compound	space group	functional	result
Ba3Sn2	P43212, tetragonal	Boltzmann equation in r2SCAN+rVV10	proportion of κ_L due to wave-like phonon tunnelling at room temperature (Boltzmann equation, r2SCAN) 16.61 %; lattice thermal conductivity anisotropy ratio κ_max/κ_min at room temperature (BTE, r2SCAN) 1.04; worst-direction phonon thermal conductivity k_ph at room temperature (Boltzmann transport, r2SCAN) 0.82 W m-1 K-1; mean ratio of phonon line width to phonon frequency at room temperature (DFT-BTE, r2SCAN) 1.88 %; average κ_L at room temperature (BTE, r2SCAN) 0.84 W m-1 K-1
YVB4	Pbam	r²SCAN	formation enthalpy -0.77 eV per atom
CaAg2S2	P41212, tetragonal	r2SCAN+rVV10	mass density 5.24 g/cc; E_coh 3.96 eV per atom
CuGa2O4	I41/amd, tetragonal	r2SCAN+U	net spin moment 0.00 μB per atom
LaAg3S3	R-3, rhombohedral	HSE	V/N 23.1 A^3/atom
Sr2Nb5O9	P4/mmm, tetragonal	r2SCAN+rVV10, for the best-conducting or the mean polarisation	interband onset energy (interband ε₂ = 1, best-conducting or average polarisation) 0.52 eV
GaSiO3	I41/a, tetragonal	r2SCAN0, of the electrons alone, at long wavelengths	optical index n 1.612; double refraction 0.013
MgSiSbP	I212121, orthorhombic	Boltzmann equation in r2SCAN	proportion of κ_L due to wave-like phonon tunnelling at room temperature (Boltzmann equation, r2SCAN) 0.94 %; lattice thermal conductivity anisotropy ratio κ_max/κ_min at room temperature (BTE, r2SCAN) 1.27; worst-direction phonon thermal conductivity k_ph at room temperature (Boltzmann transport, r2SCAN) 8.75 W m-1 K-1; mean ratio of phonon line width to phonon frequency at room temperature (DFT-BTE, r2SCAN) 0.81 %; Tr(κ_L)/3 (r2SCAN, T = 300 K) 9.88 W m-1 K-1